Calculated properties

| Formula | Space group | System | Method | Remark | Result |
|---|---|---|---|---|---|
| KLiMgO2(100) surface | C2/m, No. 12 | 9.3 Å slab | HSE | - | mean nearest-neighbor separation 2.071 angstrom; slab thickness d between the centres of the outermost atoms 8.221 angstrom; min. internuclear distance 1.820 angstrom |
| Sc2CoSi2(010) surface | C2/m, No. 12 | 5.9 Å slab | r²SCAN | - | mean nearest-neighbor separation 2.432 angstrom; slab thickness d between the centres of the outermost atoms 4.124 angstrom; min. internuclear distance 2.139 angstrom |
| Sc3Hf2ZrN6(010) surface | C2/m, No. 12 | 14.3 Å slab | HSE | - | N(E) within ~0.2 eV of EF 0.291 states/eV per atom |
| Cd2Hg2SeTe3 | Pmm2, No. 25 | As replacing Te (As(Te)) (site 1 of 2), site fraction 1/12 | PET-OMat-S+D3(BJ) (machine-learned potential) | - | energy of substitution 0.94 eV |
| Y2Rh2Zn(100) surface | C2/c, No. 15 | 4.8 Å slab | HSE | - | E_vac − EF 2.92 eV |
| EuHgPb(10-10) surface | P6_3mc, No. 186 | 17.2 Å slab | r²SCAN | - | net magnetization 2.38 μB/atom |
| HfZrMoZn | P4mm, No. 99 | Nb replacing Zr (Nb(Zr)), site fraction 1/8 | HSE | - | N(E) within ~0.4 eV of EF 0.685 states/eV per atom |
| SrLaIr | P3m1, No. 156 | - | rVV10 | - | N(E) within ~0.4 eV of EF 0.515 states/eV per atom |
| Hf2Co6B | Fm-3m | (111) surface, 8.6 Å film | r²SCAN | - | N(E) within ~0.2 eV of EF 0.604 states/eV per atom; spin polarization near the Fermi level -56.70 %; largest on-site spin moment 1.274 μ_B |
| HfCoGe2 | P4/nmm, No. 129 | - | LDA | doubtful: it includes the strain energy of another functional's geometry | formation energy per atom -0.59 eV per atom |
| ZrTiSi | P4/nmm, No. 129 | neutral N interstitial (N(i)), supercell size: 24 atoms | MGGAC | - | N(E) within ~0.4 eV of EF 0.621 states/eV per atom |
| Y3InN2 | P63/mmc | - | r2SCAN+SOC | - | N(E) within ~0.4 eV of EF 0.339 states/eV per atom |
| Au2GaTe3 | Cc, No. 9 | I replacing Te (I(Te)) (site 3 of 3), site fraction 1/18 | r²SCAN | - | N(E) within ~0.4 eV of EF 0.352 states/eV per atom |
| MgBi2O4(010) surface | C2/m, No. 12 | 6.7 Å slab | r²SCAN | - | CBM depth below vacuum 2.88 eV |
| ZnGaAlS4 | I-4, No. 82 | Au replacing Zn (Au(Zn)), site fraction 1/5 | HSE | - | a-axis lattice constant 5.404 angstrom; c 10.28 angstrom; ⟨dNN⟩ (dopant site, 4-fold coordination) 2.449 angstrom; ΔV/V (per-atom volumes) 1.201 % |
| RbPt2Se3 | R-3m, No. 166 | neutral Rb vacancy (V(Rb)), 24-atom supercell, elemental reference states | AM05 | doubtful: it includes the strain energy of another functional's geometry | E_form 3.10 eV |